Computed values

According to transition-state theory on ωB97M-V//r²SCAN+rVV10, the reaction N-H* + Ru(EtCp)(dmpd) → N-Ru(dmpd)* + EtCpH (Ru(EtCp)(dmpd) = (2,4-dimethylpentadienyl)(ethylcyclopentadienyl)ruthenium) at a full inhibitor layer of acetic acid (bound by AcOH + NH2* → C2H3O2* + NH3; 4.3 per nm²) on NH$_{2}$/NH-terminated amorphous Si$_{3}$N$_{4}$ (4.3 NH$_{2}$/nm², 4.3 NH/nm²) (A = 1.16 nm², P = 10 Pa) (remark: not checked against measurements; a spectator ligand has slipped on or left its metal; its edge-sharing tetrahedra may be unusually reactive; one patch of a glass that a learned potential made; the slab has a lower form; with estimated vibrations) has a log10 k$_{fwd}$ (k$_{fwd}$ in s⁻¹, adsorbed reactant) at 250 °C of -22.9.
At the transition-state theory on rev-vdW-DF2//r²SCAN+rVV10 level, the reaction RuO4 → RuO3* + O* (opening one of the surface's Si-O bonds) on dried amorphous SiO2, with strained, exposed Si and 1.4 free OH per nm² (1.45 nm² cell, gas at 10 Pa) (remark: this method missed its lab check on sticking probabilities; a higher saddle may lie on the way; an unconfirmed saddle; one patch of a glass that a learned potential made; the slab has a lower form; with estimated vibrations) shows a log10 k$_{fwd}$ (k$_{fwd}$ in s⁻¹, adsorbed reactant) at 250 °C of 5.7.